Calculated properties

| Compound | Functional | Remark | Result |
|---|---|---|---|
| YPt3/c-BN(001) Schottky junction | r2SCAN with HSE06 band edges | this method failed its lab check | electron barrier 3.92 eV; hole barrier 1.86 eV |
| a-Hf0.6Nb0.4O2.2 gate dielectric on SiGe3 | r2SCAN with hybrid band edges | a learned potential made the glass; this method failed its lab check | electron barrier 1.458 eV; hole barrier 3.238 eV |
| ML α-In2Se3 (tetrahedral In down) on a Pt(100) electrode | r2SCAN+rVV10 with HSE06 band edges | the sheet didn't stay whole; this method failed a lab check: a barrier's change between two contacts, against spectra | electron barrier 0.30 eV; hole barrier 1.238 eV |
| a-Hf0.8La0.2O1.9 gate dielectric on Si3Ge | r2SCAN with hybrid band edges | a learned potential made the glass; this method failed its lab check | electron barrier 1.893 eV; hole barrier 3.417 eV |
| Ir(111) on AlF3(11−20) (rhombohedral trifluoride structure) | r2SCAN+rVV10 with HSE06 band edges | - | electron barrier 2.35 eV |
| ML GeS on a TaSe2 electrode | r2SCAN+rVV10 with HSE06 band edges | this method failed a lab check: a barrier's change between two contacts, against spectra | electron barrier 2.128 eV; hole barrier 0.272 eV |
| Sn(100)/Ca-terminated CaSnO3(010) | r2SCAN+rVV10 with HSE06 band edges | - | electron barrier 0.35 eV |
| Y3Si5/InP(100) Schottky junction | r2SCAN with HSE06 band edges | this method failed a lab check: a barrier's change between two contacts on one III–V crystal; this method failed a lab check: a barrier's change between two nitrides or other such compounds on Si or Ge | electron barrier 0.19 eV; hole barrier 1.15 eV |